Crystal & Space group & System & Theory & Density of states within about 0.4 eV of the Fermi energy [states/eV per atom] \\
\hline
HfTa₅N₆ & P3̄m1 & Va(Hf)× defect, 48-atom cell & r²SCAN+D3(BJ)-ATM & 0.286 \\
A15 niobium-tin & - & - & r²SCAN+D3(BJ)-ATM+SOC & 1.097 \\
Ir₂RhNiAl₄ & P4mm & Va(Al)× defect (next to 6 Al, 4 Ir and 4 Ni), 32-atom cell & DFT (PBEsol) & 0.290 \\
Hf3Zr7Ga3Sb3 & P-62m & neutral Ga-on-Hf antisite, 32-atom cell & r²SCAN+D3(BJ)-ATM & 0.590 \\